Calculated properties

At the r2SCAN on r2SCAN+rVV10 geometries level, an O atom (in C2CoNO3; bonded to C; O-C 1.14 Å) of reacted Co(CO)3(NO) (split into C2CoNO3 (on Ir) and CO (on Ir)) on pristine Ir(111) (0.98 nm⁻² coverage) (remark: other products may be lower; a charge-transfer final state, so the main line may lie higher) shows a final-state partial charge on O from Bader analysis, including the charge of the core hole of -0.71 e and an adsorbate Bader electron gain in the core-hole state (overstates charge transfer) of 0.93.
At the rev-vdW-DF2 level, SiHCl3 adsorbed on Si-terminated MnP-type RhSi(011) (axes b < a < c) precovered with 3.8 CH2CHCH2 per nm² (1.58 nm² surface supercell) (remark: the layer has a lower arrangement that the search missed) shows a d_max(Cl-Si) within the adsorbate of 2.05 Å and a Si–H bond distance in the adsorbate of 1.48 Å.
According to r2SCAN, an O atom (bonded to 3 Ga; 2.77 Å from the defect) (the higher in coupling of 2 such) at interstitial H (charge -1; as H on metal; nearest metals Ga at 1.6 Å, Ga at 2.5 Å, Ga at 3.0 Å, Ga at 3.2 Å and Ga at 3.3 Å) in non-crystalline Ga₂O₃ (remark: such values missed their lab check; a learned potential made the glass; usually not the lowest form at this charge; includes a lasting rearrangement of the glass) has a C_Q(¹⁷O) of 6.48 MHz and an asymmetry parameter η of the electric field gradient tensor of 0.42.
According to a mean-field microkinetic model on optB88-vdW//rev-vdW-DF2 (worse than guessing on published processes), TiN thermal ALD with alternating TiI₄ and (CH₃)₂NNH₂ pulses, TiI₄ first, on TiN(100) with mixed N–Ti termination (doses: 10 Pa for 2 s then 100 Pa for 10 s, with 5 s purges) (remark: this model missed its lab check; the model lacks some of a nitride's states, so a lack of growth may be false) has a lower bound of the atomic layer deposition temperature window, scanned over 50–400 °C of 400 °C and a highest temperature of the ALD window, scanned from 50 to 400 °C of 400 °C.
At the r2SCAN level, a Zn atom (bonded to 3 O; to 4 O without the defect; 2.55 Å from the defect) at an O vacancy holding one H (charge +1; as H on metal; the missing O was bonded to 1 Ga and 3 Zn; nearest metals Ga at 1.9 Å, Zn at 2.0 Å, Zn at 2.5 Å, Zn at 2.6 Å and Zn at 3.5 Å) in non-crystalline Ga-Zn oxide of metal composition Ga:Zn = 1:2 (remark: such values missed their lab check; a learned potential made the glass) shows a QCC C_Q for Zn-67 of 50.1 MHz and an asymmetry parameter η of the electric field gradient tensor of 0.74.
At the G0W0@ωB97X-D3(BJ)//ωB97X-D3(BJ) level, gaseous RuH2(CO)4 (name: tetracarbonyldihydridoruthenium) (remark: not checked against measurements) shows a binding energy of occupied level 7, counted from the highest, with levels of like energy grouped of 16.3 eV, a binding energy of occupied level 8, counted from the highest, with levels of like energy grouped of 16.6 eV, a binding energy of occupied level 9, counted from the highest, with levels of like energy grouped of 16.9 eV, a binding energy of occupied level 10, counted from the highest, with levels of like energy grouped of 19.4 eV, a binding energy of occupied level 11, counted from the highest, with levels of like energy grouped of 19.7 eV and a binding energy of occupied level 12, counted from the highest, with levels of like energy grouped of 35.4 eV.
According to r2SCAN with HSE06 band edges, the Feᵢ defect in ferroelectric LiNbO₃ (remark: a lower state may be missing; the guest may have taken a host atom's site) has a zero-phonon line energy E_ZPL for capture of a hole by the defect with charge +2 of 3.29 eV, a reorganisation energy λ for hole capture by a centre of charge +2 of 0.82 eV, an average vibrational quantum for hole capture by a center of charge +2 of 73 meV, a HR factor S, lower limit (h⁺ capture, charge state +2) of 11.3, a classical hole capture barrier (q = +2) of 1.86 eV and a spectral width of the emission at T = 300 K (h⁺ capture, initial q = +2) of 0.61 eV.
According to rev-vdW-DF2, the band of the Si-O stretch of OH bonded to Hf and Si (one mode per cell) at the reacting site after the step Hf-O-H* + TiCl4 → Hf-O-TiCl3* + HCl (earlier: HfCl4 binds at O-H and loses Cl as HCl, then H2O replaces the grafted group's Cl with OH, releasing HCl (three times)) on α-cristobalite SiO₂(101) slab bearing 4.9 single silanols (≡Si-OH) per square nanometer of surface (1.6 nm² supercell) (remark: the product may have lower forms) has a bond length averaged over the stretching bonds of 1.702 Å.
At the r2SCAN+rVV10 level, the band of the Si-Cl stretch of Cl bonded to Si (one mode per cell) at the reacting site before the step Cl* + H* → HCl(g) (at neighbouring atoms of two dimers in one row (Si-Cl and C-H)) on otherwise adsorbate-free Si(001)(2×1) (2.4 nm² supercell) shows a bond length averaged over the stretching bonds of 2.092 Å and a longitudinal interatomic force constant (Cartesian IFC) of the bond of 12.5 eV/Å².
According to transition-state theory on PBEsol with r2SCAN+rVV10's prefactor, a single W adatom on Cu(110) under 3% of biaxial compression (remark: not checked against measurements; the adatom is metastable, as it's lower once it enters or rearranges the surface; the adatom is partly embedded, or the surface buckles under it; the prefactor is assumed, and may be tenfold off; only a scale, as the barrier is under 3 kT) has an exchange frequency per pathway with a surface atom at 400 °C of 4e+11 s⁻¹.
According to r2SCAN+rVV10, the reaction O-H* + InCp → O-In* + CpH (first ligand exchange) on amorphous InGaZnO₄ with a surface OH density of 6.9 nm⁻² (1.16 nm² surface cell) (remark: one patch of a glass that a learned potential made) has a post-reaction bond distance R(In-O) of the newly formed bond of 2.18 Å.
According to PBEsol ΔSCF on r2SCAN+rVV10 geometries, an O atom (bonded to Ru; one of 3 alike) of intact adsorbed RuO4 on aminated (001)-oriented monoclinic HfO₂ with surface densities of 3.8 nm⁻² for bridging NH₂ and 3.8 nm⁻² for bridging OH (0.95 nm⁻² coverage) (remark: its lab check passed, but had no case like this; the surface is metastable, as it has a lower form; less sure, as electrons probably drifted into a level that the hole pulls down) has an O 1s binding energy (referenced to the vacuum level of the adsorbate-free surface, calibrated to one measured line) of 536.42 eV and a binding energy offset of the oxygen 1s photoemission peak from the substrate's own peak of 1.60 eV.
At the HSEsol level, Be on Si's site next to P on C's site in 4H-SiC (P63mc) (in its lowest form at each charge) (remark: not checked against measurements) shows a P_min (q = 0), lowest principal value of the elastic dipole tensor P_ij (P > 0 for expansion) of 4.8 eV, a middle principal value of the elastic dipole tensor P_ij at q = 0 (positive = expands the crystal) of 14.2 eV and a largest principal value of the elastic dipole tensor in charge state 0 (positive for lattice expansion) of 14.7 eV.
At the harmonic transition-state theory on optB88-vdW//rev-vdW-DF2 level, the reaction H2* → 2 H* on Ru(10-15) precovered with 14.8 H per nm² (1.35 nm² cell) (remark: the same calculation in rev-vdW-DF2 missed its lab check on clean surfaces' barriers; an adsorbed state may be short-lived; it may split as it lands; the layer has a lower arrangement that the search missed) shows a log10 of the rate constant of the forward reaction in s⁻¹ at 200 °C of 12.8, a log10 of the rate constant of the forward reaction in s⁻¹ at 300 °C of 12.9 and a log10 of the rate constant of the forward reaction in s⁻¹ at 400 °C of 12.9.
According to HSE06, the N_As–Ga_As center in zinc-blende AsGa (F-43m) (charge -1, spin 1/2, about C1 symmetry, nucleus: Ga with 4 Ga at 2.38 to 2.50 Å, part of the defect and with the most spin) (remark: the isotropic part lacks core polarization) has an isotropic hyperfine parameter a(⁶⁹Ga) of -63.0 MHz and a b(⁶⁹Ga) (axial hf term, A∥ = a + 2b) of 79.0 MHz.
At the r2SCAN level, interstitial Ru in cubic La2O3 (Ia-3) (remark: the spin is unsure; a lower state may be missing) shows a μ_Ru in the PAW sphere at defect charge state q = +5 of 1.94 μ_B, a μ_Ru in the PAW sphere at defect charge state q = +4 of 1.42 μ_B, a μ_Ru in the PAW sphere at defect charge state q = +3 of 0.83 μ_B and a μ_Ru in the PAW sphere at defect charge state q = +1 of 0.86 μ_B.
At the PBEsol on r2SCAN geometries level, vacancy-mediated Rh diffusion in CMo (P-6m2) (Mo-site substitutional–vacancy pair, vacancy also on the Mo site) (remark: not checked against measurements; activation energies built on it missed their lab check) shows a migration barrier within the (001) plane of 3.52 eV, an E_m (3D), upper bound of 3.59 eV and a highest transition-state energy among the impurity hops, referenced to the ground-state impurity–vacancy complex of 3.52 eV.
According to HISS, Tc on Ti's site in rutile TiO2 (P42/mnm) (net spin 1 μB at charge +2 and 2 μB at charge +1) (remark: depends on the cell's size; from an extrapolated curve; such barriers missed their lab check, and real ones can be far lower) has an electron capture barrier E_b (classical, CCD, initial charge state q = +2) of 0.72 eV.
According to r2SCAN+rVV10, initially unpassivated cobalt (0001) surface with chlorine adsorbed to an areal density of 6.3 atoms/nm² (surface unit cell of 0.63 nm²) has a back-bond scission count per cell of 0.
According to LAK on r2SCAN geometries, an O atom (bonded to 1 In and 2 Ga; 3.27 Å from the defect) at an O vacancy (charge 0; the missing O was bonded to 2 Ga and 1 Zn; nearest metals Ga at 0.9 Å, Ga at 2.0 Å, Zn at 2.2 Å, Zn at 2.9 Å and Ga at 3.2 Å) in a-In–Ga–Zn–O with cation ratio In:Ga:Zn = 2:3:1 (remark: such values missed their lab check; a learned potential made the glass; includes a lasting rearrangement of the glass) has a C_Q(¹⁷O) of 4.52 MHz.
At the PW6B95-D3(BJ)//ωB97X-D3(BJ) level, the gas-phase ZrCl₄ + Ga(CH₃)₃ ligand-exchange product complex before dissociation into Zr(CH₃)Cl₃ and Ga(CH₃)₂Cl (multiplicity: singlet) (remark: not checked against measurements) shows a ΔH_298 with respect to the isolated reactants of -46.9 kJ/mol.
According to LAK on r2SCAN geometries, an O atom (bonded to 4 In; 3.57 Å from the defect) at interstitial H (charge +1; as a hydroxyl; nearest metals In at 2.5 Å, Ga at 2.6 Å, In at 2.6 Å, Ga at 2.8 Å and In at 2.8 Å) in amorphous In-Ga oxide (In:Ga = 2:1) (remark: such values missed their lab check; a learned potential made the glass) has a C_Q(¹⁷O) of -2.86 MHz.
At the HSE06 on r2SCAN geometries level, an In atom (bonded to 5 O at 2.06 to 2.25 Å) in a-In–Ga–Zn–O with cation ratio In:Ga:Zn = 5:1:3 (sample 6, generated by quenching, no defect introduced) (remark: such values missed their lab check, which had only other elements; a learned potential made the glass) shows a ¹¹⁵In NMR quadrupolar coupling parameter C_Q of -148 MHz.
According to rev-vdW-DF2, gaseous Mg2(thd)2(dmamp)2 (from the solid, SG P-1, 1 formula unit in the primitive cell) has a harmonic frequency of the softest vibrational mode of 7 cm-1.